First-principles data

1. α-cristobalite SiO2(101) with a single-silanol density of 4.9 nm⁻², band of the Si-O stretch of O bonded to Hf and Si (mixed with the bend of OH bonded to Si; the higher in wavenumber of 2 such; one mode per cell) at the reacting site after the step Hf-O-H* + SiH(NMe2)3 → Hf-O-SiH(NMe2)2* + HNMe2 (earlier: HfCl4 binds at O-H and loses Cl as HCl, then H2O replaces the grafted group's Cl with OH, releasing HCl (three times)), 1.6 nm² cell: rev-vdW-DF2 (remark: the product may have lower forms) mean internuclear distance r of the bonds taking part in the stretch 1.617 Å